Q: What does revTPSS give for C15 Zn2Zr [Fd-3m]?
A: The m_spin(Zr) is 0.48 μ_B.